Computed values

Formula; Method; d_min(Al–Mo), adsorbate Al to surface Mo [Å]
Al* on Mo(110); rev-vdW-DF2; 2.56